| compound | space group | case | theory | remark | result |
|---|---|---|---|---|---|
| Mn2FeIn | P4/mmm | - | PBEsol+SOC | - | D(E) averaged from about 0.2 eV below to about 0.2 eV above E$_{F}$ 1.043 states/eV per atom; max. atomic spin moment m$_{s}$ 2.592 μ_B; largest absolute orbital contribution to an atom's magnetic moment 0.051 μ_B |
| tetragonal TaIrRhZn | I$\bar{4}$m2 | - | DFT (LDA) | - | D(E) averaged from about 0.2 eV below to about 0.2 eV above E$_{F}$ 0.297 states/eV per atom; average v$_{F}$ 7.115 10⁵ m/s |
| tetragonal Mg$_{6}$SnAl | P4/mmm | - | DFT-r2SCAN | doubtful: the k-mesh, or the interpolation on it, may be too coarse | D(E) averaged from about 0.2 eV below to about 0.2 eV above E$_{F}$ 0.395 states/eV per atom |
| HfGe2 | Fddd | on the lattice of TiGe2 | DFT-r2SCAN | - | D(E) averaged from about 0.2 eV below to about 0.2 eV above E$_{F}$ 0.272 states/eV per atom; direction-averaged Drude plasma frequency 6.105 eV; ⟨ρλ⟩ (orientational average) 12.62 10⁻¹⁶ Ω m² |